Calculated properties

* cubic Sc<sub>2</sub>Ir (#227), r²SCAN geometry: LAK + Boltzmann transport with a constant mean free path (remark: the same calculation in r2SCAN missed its lab check) low-field ordinary Hall constant at 295 K (positive if hole-like) -2.79 ×10⁻¹⁰ m³/C
* tetragonal NaAlSi (#129), r²SCAN geometry: HSE06 + Boltzmann transport with a constant relaxation time (remark: the same calculation in r2SCAN missed its lab check on Hall coefficients for a constant mean free path; a component's sign depends on the scattering that is assumed; so anisotropic that a polycrystal's value can lie far from the mean) low-field ordinary Hall constant at 295 K for a field applied along the a direction (positive if hole-like) 124 ×10⁻¹⁰ m³/C, low-field ordinary Hall coeff. (295 K, B ∥ c, n-type negative) -70.0 ×10⁻¹⁰ m³/C, ordinary ⟨R<sub>H</sub>⟩ (295 K, B → 0, orientation average) 59.4 ×10⁻¹⁰ m³/C
* D022 Al3Hf (I4/mmm), r2SCAN structure: r2SCAN + Boltzmann transport with a constant relaxation time (remark: this method missed its lab check on Hall coefficients for a constant mean free path; a component's sign depends on the scattering that is assumed) low-field ordinary Hall constant at 295 K for a field applied along the a direction (positive if hole-like) -0.459 ×10⁻¹⁰ m³/C, low-field ordinary Hall coeff. (295 K, B ∥ c, n-type negative) 1.09 ×10⁻¹⁰ m³/C, ordinary ⟨R<sub>H</sub>⟩ (295 K, B → 0, orientation average) 0.057 ×10⁻¹⁰ m³/C
* orthorhombic LaMgRh (#62), r2SCAN-relaxed structure, b < a < c: PBEsol + Boltzmann transport with a constant relaxation time (remark: the same calculation in r2SCAN missed its lab check on Hall coefficients for a constant mean free path; so anisotropic that a polycrystal's value can lie far from the mean) low-field ordinary Hall constant at 295 K for a field applied along the a direction (positive if hole-like) -3.01 ×10⁻¹⁰ m³/C, ordinary Hall effect (OHE) coefficient in a weak b-axis magnetic field at 295 K (negative for electrons) -2.35 ×10⁻¹⁰ m³/C, low-field ordinary Hall coeff. (295 K, B ∥ c, n-type negative) 3.16 ×10⁻¹⁰ m³/C, ordinary ⟨R<sub>H</sub>⟩ (295 K, B → 0, orientation average) -0.732 ×10⁻¹⁰ m³/C
* orthorhombic LiSr<sub>2</sub>Ge<sub>3</sub> (#58), at the r2SCAN equilibrium geometry, lattice constants ordered c < a < b: r2SCAN + spin-orbit coupling + Boltzmann transport with a constant mean free path (remark: the same calculation in r2SCAN missed its lab check; so anisotropic that a polycrystal's value can lie far from the mean; numerically unsure, as it hardly conducts in one direction) low-field ordinary Hall constant at 295 K for a field applied along the a direction (positive if hole-like) 2.10 ×10⁻¹⁰ m³/C, ordinary Hall effect (OHE) coefficient in a weak b-axis magnetic field at 295 K (negative for electrons) 16.3 ×10⁻¹⁰ m³/C, low-field ordinary Hall coeff. (295 K, B ∥ c, n-type negative) 28.6 ×10⁻¹⁰ m³/C, ordinary ⟨R<sub>H</sub>⟩ (295 K, B → 0, orientation average) 15.7 ×10⁻¹⁰ m³/C
* CsCl-type IrGa (Pm-3m): RPBE + Boltzmann transport with electron-phonon scattering (remark: the same calculation in r2SCAN missed its lab check on Hall coefficients for a constant mean free path) low-field ordinary Hall constant at 295 K (positive if hole-like) 2.29 ×10⁻¹⁰ m³/C, phonon-limited μ<sub>H</sub>(295 K) 18 cm²/Vs
* PdBe12 (I4/mmm), r2SCAN structure: HSE06 + Boltzmann transport with a constant mean free path (remark: the same calculation in r2SCAN missed its lab check; a component's sign depends on the scattering that is assumed) low-field ordinary Hall constant at 295 K for a field applied along the a direction (positive if hole-like) 4.10 ×10⁻¹⁰ m³/C, low-field ordinary Hall coeff. (295 K, B ∥ c, n-type negative) 3.34 ×10⁻¹⁰ m³/C, ordinary ⟨R<sub>H</sub>⟩ (295 K, B → 0, orientation average) 3.84 ×10⁻¹⁰ m³/C
* orthorhombic RuB<sub>2</sub> (#59), geometry optimized at the r²SCAN level, axis convention a < c < b: PBEsol + Boltzmann transport with a constant relaxation time (remark: the same calculation in r2SCAN missed its lab check on Hall coefficients for a constant mean free path; a component's sign depends on the scattering that is assumed) low-field ordinary Hall constant at 295 K for a field applied along the a direction (positive if hole-like) 0.695 ×10⁻¹⁰ m³/C, ordinary Hall effect (OHE) coefficient in a weak b-axis magnetic field at 295 K (negative for electrons) 2.94 ×10⁻¹⁰ m³/C, low-field ordinary Hall coeff. (295 K, B ∥ c, n-type negative) 6.42 ×10⁻¹⁰ m³/C, ordinary ⟨R<sub>H</sub>⟩ (295 K, B → 0, orientation average) 3.35 ×10⁻¹⁰ m³/C
* orthorhombic LuCu<sub>2</sub> (#74), crystal structure from r²SCAN, cell edges a, b, c in order of increasing length: PBEsol + Boltzmann transport with a constant relaxation time (remark: the same calculation in r2SCAN missed its lab check on Hall coefficients for a constant mean free path) low-field ordinary Hall constant at 295 K for a field applied along the a direction (positive if hole-like) 0.157 ×10⁻¹⁰ m³/C, ordinary Hall effect (OHE) coefficient in a weak b-axis magnetic field at 295 K (negative for electrons) 0.263 ×10⁻¹⁰ m³/C, low-field ordinary Hall coeff. (295 K, B ∥ c, n-type negative) 1.90 ×10⁻¹⁰ m³/C, ordinary ⟨R<sub>H</sub>⟩ (295 K, B → 0, orientation average) 0.774 ×10⁻¹⁰ m³/C
* LaNiSn (Pnma), r2SCAN structure, axes b < c < a: PBEsol + Boltzmann transport with a constant relaxation time (remark: the same calculation in r2SCAN missed its lab check on Hall coefficients for a constant mean free path) low-field ordinary Hall constant at 295 K for a field applied along the a direction (positive if hole-like) 6.71 ×10⁻¹⁰ m³/C, ordinary Hall effect (OHE) coefficient in a weak b-axis magnetic field at 295 K (negative for electrons) 2.56 ×10⁻¹⁰ m³/C, low-field ordinary Hall coeff. (295 K, B ∥ c, n-type negative) 2.69 ×10⁻¹⁰ m³/C, ordinary ⟨R<sub>H</sub>⟩ (295 K, B → 0, orientation average) 3.98 ×10⁻¹⁰ m³/C
* pyrite-type SiP2 (Pa-3), r2SCAN structure: PBEsol + Boltzmann transport with a constant mean free path (remark: the same calculation in r2SCAN missed its lab check; the mean Hall coefficient's sign depends on the scattering that is assumed) low-field ordinary Hall constant at 295 K (positive if hole-like) 2.57 ×10⁻¹⁰ m³/C
* HfPtSi (Pnma), r2SCAN structure, axes b < a < c: r2SCAN + Boltzmann transport with a constant mean free path (remark: this method missed its lab check; its Fermi surface is small, so slight doping could change this greatly; the mean Hall coefficient's sign depends on the scattering that is assumed; the bands' parts of the mean Hall coefficient nearly cancel, so unequal scattering could change even its sign) low-field ordinary Hall constant at 295 K for a field applied along the a direction (positive if hole-like) -91.5 ×10⁻¹⁰ m³/C, ordinary Hall effect (OHE) coefficient in a weak b-axis magnetic field at 295 K (negative for electrons) 91.8 ×10⁻¹⁰ m³/C, low-field ordinary Hall coeff. (295 K, B ∥ c, n-type negative) 90.7 ×10⁻¹⁰ m³/C, ordinary ⟨R<sub>H</sub>⟩ (295 K, B → 0, orientation average) 30.3 ×10⁻¹⁰ m³/C
* hexagonal LaAu<sub>2</sub> (#191), r²SCAN geometry: r2SCAN + Boltzmann transport with a constant relaxation time (remark: this method missed its lab check on Hall coefficients for a constant mean free path; the lattice has imaginary phonons at 295 K in one or more functionals) low-field ordinary Hall constant at 295 K for a field applied along the a direction (positive if hole-like) 0.215 ×10⁻¹⁰ m³/C, low-field ordinary Hall coeff. (295 K, B ∥ c, n-type negative) 0.751 ×10⁻¹⁰ m³/C, ordinary ⟨R<sub>H</sub>⟩ (295 K, B → 0, orientation average) 0.394 ×10⁻¹⁰ m³/C
* orthorhombic SrPdIn (#62), r2SCAN-relaxed structure, b < a < c: HSE06 + Boltzmann transport with a constant relaxation time (remark: the same calculation in r2SCAN missed its lab check on Hall coefficients for a constant mean free path; so anisotropic that a polycrystal's value can lie far from the mean) low-field ordinary Hall constant at 295 K for a field applied along the a direction (positive if hole-like) 3.07 ×10⁻¹⁰ m³/C, ordinary Hall effect (OHE) coefficient in a weak b-axis magnetic field at 295 K (negative for electrons) -0.998 ×10⁻¹⁰ m³/C, low-field ordinary Hall coeff. (295 K, B ∥ c, n-type negative) 2.12 ×10⁻¹⁰ m³/C, ordinary ⟨R<sub>H</sub>⟩ (295 K, B → 0, orientation average) 1.40 ×10⁻¹⁰ m³/C
* hexagonal Mg<sub>3</sub>Sn (#194), r²SCAN geometry: r2SCAN + Boltzmann transport with a constant relaxation time (remark: this method missed its lab check on Hall coefficients for a constant mean free path; a component's sign depends on the scattering that is assumed) low-field ordinary Hall constant at 295 K for a field applied along the a direction (positive if hole-like) -0.966 ×10⁻¹⁰ m³/C, low-field ordinary Hall coeff. (295 K, B ∥ c, n-type negative) 1.31 ×10⁻¹⁰ m³/C, ordinary ⟨R<sub>H</sub>⟩ (295 K, B → 0, orientation average) -0.209 ×10⁻¹⁰ m³/C
* Li2PtGa (F-43m): r2SCAN + Boltzmann transport with electron-phonon scattering (remark: this method missed its lab check on Hall coefficients for a constant mean free path) low-field ordinary Hall constant at 295 K (positive if hole-like) 0.788 ×10⁻¹⁰ m³/C, phonon-limited μ<sub>H</sub>(295 K) 9.2 cm²/Vs
* hexagonal YMgAl (#189), r²SCAN geometry: r2SCAN + Boltzmann transport with a constant mean free path (remark: this method missed its lab check; the mean Hall coefficient's sign depends on the scattering that is assumed; so anisotropic that a polycrystal's value can lie far from the mean) low-field ordinary Hall constant at 295 K for a field applied along the a direction (positive if hole-like) -37.8 ×10⁻¹⁰ m³/C, low-field ordinary Hall coeff. (295 K, B ∥ c, n-type negative) -6.82 ×10⁻¹⁰ m³/C, ordinary ⟨R<sub>H</sub>⟩ (295 K, B → 0, orientation average) -27.5 ×10⁻¹⁰ m³/C
* tetragonal Li<sub>4</sub>RhH<sub>4</sub> (#87), r²SCAN geometry: r2SCAN + Boltzmann transport with a constant mean free path (remark: this method missed its lab check; a component's sign depends on the scattering that is assumed) low-field ordinary Hall constant at 295 K for a field applied along the a direction (positive if hole-like) -0.481 ×10⁻¹⁰ m³/C, low-field ordinary Hall coeff. (295 K, B ∥ c, n-type negative) -9.01 ×10⁻¹⁰ m³/C, ordinary ⟨R<sub>H</sub>⟩ (295 K, B → 0, orientation average) -3.32 ×10⁻¹⁰ m³/C
* HfReSi (P-62m), r2SCAN structure: r2SCAN + spin-orbit coupling + Boltzmann transport with a constant relaxation time (remark: the same calculation in r2SCAN missed its lab check on Hall coefficients for a constant mean free path; so anisotropic that a polycrystal's value can lie far from the mean) low-field ordinary Hall constant at 295 K for a field applied along the a direction (positive if hole-like) 8.19 ×10⁻¹⁰ m³/C, low-field ordinary Hall coeff. (295 K, B ∥ c, n-type negative) 12.1 ×10⁻¹⁰ m³/C, ordinary ⟨R<sub>H</sub>⟩ (295 K, B → 0, orientation average) 9.50 ×10⁻¹⁰ m³/C
* orthorhombic Pd<sub>2</sub>B (#58), axis convention c < a < b: r2SCAN + Boltzmann transport with electron-phonon scattering (remark: this method missed its lab check on Hall coefficients for a constant mean free path; so anisotropic that a polycrystal's value can lie far from the mean) low-field ordinary Hall constant at 295 K for a field applied along the a direction (positive if hole-like) 1.49 ×10⁻¹⁰ m³/C, ordinary Hall effect (OHE) coefficient in a weak b-axis magnetic field at 295 K (negative for electrons) -0.556 ×10⁻¹⁰ m³/C, low-field ordinary Hall coeff. (295 K, B ∥ c, n-type negative) 0.875 ×10⁻¹⁰ m³/C, ordinary ⟨R<sub>H</sub>⟩ (295 K, B → 0, orientation average) 0.603 ×10⁻¹⁰ m³/C, phonon-limited Hall mobility at 295 K from direction-averaged transport coefficients 5.5 cm²/Vs
* Pt5HgP (P4/mmm), r2SCAN structure: PBEsol + Boltzmann transport with a constant relaxation time (remark: the same calculation in r2SCAN missed its lab check on Hall coefficients for a constant mean free path; a component's sign depends on the scattering that is assumed) low-field ordinary Hall constant at 295 K for a field applied along the a direction (positive if hole-like) 1.76 ×10⁻¹⁰ m³/C, low-field ordinary Hall coeff. (295 K, B ∥ c, n-type negative) -1.04 ×10⁻¹⁰ m³/C, ordinary ⟨R<sub>H</sub>⟩ (295 K, B → 0, orientation average) 0.826 ×10⁻¹⁰ m³/C
* hexagonal Laves phase YOs<sub>2</sub>, r²SCAN geometry: PBEsol + Boltzmann transport with a constant mean free path (remark: the same calculation in r2SCAN missed its lab check; a component's sign depends on the scattering that is assumed) low-field ordinary Hall constant at 295 K for a field applied along the a direction (positive if hole-like) 1.13 ×10⁻¹⁰ m³/C, low-field ordinary Hall coeff. (295 K, B ∥ c, n-type negative) 1.96 ×10⁻¹⁰ m³/C, ordinary ⟨R<sub>H</sub>⟩ (295 K, B → 0, orientation average) 1.41 ×10⁻¹⁰ m³/C
* MgAuGa (P-62m), r2SCAN structure: LAK + Boltzmann transport with a constant relaxation time (remark: the same calculation in r2SCAN missed its lab check on Hall coefficients for a constant mean free path; the mean Hall coefficient's sign depends on the scattering that is assumed) low-field ordinary Hall constant at 295 K for a field applied along the a direction (positive if hole-like) 0.750 ×10⁻¹⁰ m³/C, low-field ordinary Hall coeff. (295 K, B ∥ c, n-type negative) 3.67 ×10⁻¹⁰ m³/C, ordinary ⟨R<sub>H</sub>⟩ (295 K, B → 0, orientation average) 1.73 ×10⁻¹⁰ m³/C
* orthorhombic Pt<sub>2</sub>Al (#62), r2SCAN-relaxed structure, b < a < c: PBEsol + Boltzmann transport with a constant relaxation time (remark: the same calculation in r2SCAN missed its lab check on Hall coefficients for a constant mean free path; a component's sign depends on the scattering that is assumed) low-field ordinary Hall constant at 295 K for a field applied along the a direction (positive if hole-like) 3.12 ×10⁻¹⁰ m³/C, ordinary Hall effect (OHE) coefficient in a weak b-axis magnetic field at 295 K (negative for electrons) 1.29 ×10⁻¹⁰ m³/C, low-field ordinary Hall coeff. (295 K, B ∥ c, n-type negative) 3.46 ×10⁻¹⁰ m³/C, ordinary ⟨R<sub>H</sub>⟩ (295 K, B → 0, orientation average) 2.62 ×10⁻¹⁰ m³/C
* WAl4 (Cm), r2SCAN structure, axes c < a < b: LAK + Boltzmann transport with a constant relaxation time (remark: the same calculation in r2SCAN missed its lab check on Hall coefficients for a constant mean free path; the mean Hall coefficient's sign depends on the scattering that is assumed; so anisotropic that a polycrystal's value can lie far from the mean) ordinary ⟨R<sub>H</sub>⟩ (295 K, B → 0, orientation average) -5.42 ×10⁻¹⁰ m³/C
* Zr7P4 (C2/m), r2SCAN structure, axes b < c < a: r2SCAN + Boltzmann transport with a constant relaxation time (remark: this method missed its lab check on Hall coefficients for a constant mean free path; the mean Hall coefficient's sign depends on the scattering that is assumed; so anisotropic that a polycrystal's value can lie far from the mean) ordinary ⟨R<sub>H</sub>⟩ (295 K, B → 0, orientation average) 4.40 ×10⁻¹⁰ m³/C
* orthorhombic MoPt<sub>2</sub>Si<sub>3</sub> (#26), geometry optimized at the r²SCAN level, axis convention a < c < b: LAK + Boltzmann transport with a constant relaxation time (remark: the same calculation in r2SCAN missed its lab check on Hall coefficients for a constant mean free path; so anisotropic that a polycrystal's value can lie far from the mean) low-field ordinary Hall constant at 295 K for a field applied along the a direction (positive if hole-like) -6.41 ×10⁻¹⁰ m³/C, ordinary Hall effect (OHE) coefficient in a weak b-axis magnetic field at 295 K (negative for electrons) 1.56 ×10⁻¹⁰ m³/C, low-field ordinary Hall coeff. (295 K, B ∥ c, n-type negative) 1.78 ×10⁻¹⁰ m³/C, ordinary ⟨R<sub>H</sub>⟩ (295 K, B → 0, orientation average) -1.02 ×10⁻¹⁰ m³/C
* LiCa2Si3 (Pnnm), r2SCAN structure, axes c < a < b: HSE06 + Boltzmann transport with a constant relaxation time (remark: the same calculation in r2SCAN missed its lab check on Hall coefficients for a constant mean free path; so anisotropic that a polycrystal's value can lie far from the mean; numerically unsure, as it hardly conducts in one direction) low-field ordinary Hall constant at 295 K for a field applied along the a direction (positive if hole-like) 5.43 ×10⁻¹⁰ m³/C, ordinary Hall effect (OHE) coefficient in a weak b-axis magnetic field at 295 K (negative for electrons) 11.6 ×10⁻¹⁰ m³/C, low-field ordinary Hall coeff. (295 K, B ∥ c, n-type negative) 14.9 ×10⁻¹⁰ m³/C, ordinary ⟨R<sub>H</sub>⟩ (295 K, B → 0, orientation average) 10.6 ×10⁻¹⁰ m³/C
* AuCu3-type LaSn<sub>3</sub>, r²SCAN geometry: PBEsol + Boltzmann transport with a constant relaxation time (remark: the same calculation in r2SCAN missed its lab check on Hall coefficients for a constant mean free path) low-field ordinary Hall constant at 295 K (positive if hole-like) -0.304 ×10⁻¹⁰ m³/C
* InBi (P4/nmm), r2SCAN structure: PBEsol + Boltzmann transport with a constant relaxation time (remark: the same calculation in r2SCAN missed its lab check on Hall coefficients for a constant mean free path; without dispersion, so weakly bound layers or chains may lie too far apart; the mean Hall coefficient's sign depends on the scattering that is assumed) low-field ordinary Hall constant at 295 K for a field applied along the a direction (positive if hole-like) -4.43 ×10⁻¹⁰ m³/C, low-field ordinary Hall coeff. (295 K, B ∥ c, n-type negative) 2.76 ×10⁻¹⁰ m³/C, ordinary ⟨R<sub>H</sub>⟩ (295 K, B → 0, orientation average) -2.04 ×10⁻¹⁰ m³/C
* AuPb3 (I-42m), r2SCAN structure: PBEsol + Boltzmann transport with a constant mean free path (remark: the same calculation in r2SCAN missed its lab check; a component's sign depends on the scattering that is assumed) low-field ordinary Hall constant at 295 K for a field applied along the a direction (positive if hole-like) 0.995 ×10⁻¹⁰ m³/C, low-field ordinary Hall coeff. (295 K, B ∥ c, n-type negative) 0.068 ×10⁻¹⁰ m³/C, ordinary ⟨R<sub>H</sub>⟩ (295 K, B → 0, orientation average) 0.686 ×10⁻¹⁰ m³/C
* SrAu2In2 (Pnma), r2SCAN structure, axes b < a < c: r2SCAN + spin-orbit coupling + Boltzmann transport with a constant relaxation time (remark: the same calculation in r2SCAN missed its lab check on Hall coefficients for a constant mean free path) low-field ordinary Hall constant at 295 K for a field applied along the a direction (positive if hole-like) 1.57 ×10⁻¹⁰ m³/C, ordinary Hall effect (OHE) coefficient in a weak b-axis magnetic field at 295 K (negative for electrons) 2.35 ×10⁻¹⁰ m³/C, low-field ordinary Hall coeff. (295 K, B ∥ c, n-type negative) 4.57 ×10⁻¹⁰ m³/C, ordinary ⟨R<sub>H</sub>⟩ (295 K, B → 0, orientation average) 2.83 ×10⁻¹⁰ m³/C